sapphire (Al2O3), complex of a silicon dopant on an aluminum site and a zinc dopant on an aluminum site (Si_{Al}–Zn_{Al}), charge +1, spin 1/2, about C1 symmetry, nucleus: Zn with 6 O at 1.92 to 2.24 Å, part of the defect, 2.07 Å from the atom with the most spin / PBEsol on HSE06 geometries (remark: the isotropic part lacks core polarization) / ⁶⁷Zn Fermi contact parameter a -30.2 MHz / axial hyperfine parameter b(⁶⁷Zn) (where A∥ = a + 2b) -17.8 MHz
B4 ZnO, rhenium dopant on a zinc site (Re_{Zn}), charge +2, spin 3/2, about Cs symmetry, nucleus: Zn with 4 O at 1.90 to 2.15 Å, 3.02 Å from the atom with the most spin / r2SCAN on HSE06 geometries (remark: the isotropic part lacks core polarization) / ⁶⁷Zn Fermi contact parameter a 8.31 MHz / axial hyperfine parameter b(⁶⁷Zn) (where A∥ = a + 2b) 0.16 MHz